Computed values

triclinic TlCuW2O8 [P-1] | DFT (r2SCAN) | energy of formation -1.8 eV/atom
tetragonal K3Ir2O7 [I4/mmm] | DFT (r2SCAN) | energy of formation -1.2 eV/atom
triclinic PbAs2S12 [P1] | DFT (PBE) | energy of formation -0.1 eV/atom
AgMnSeI [Cc] | DFT (r2SCAN) | energy of formation -0.5 eV/atom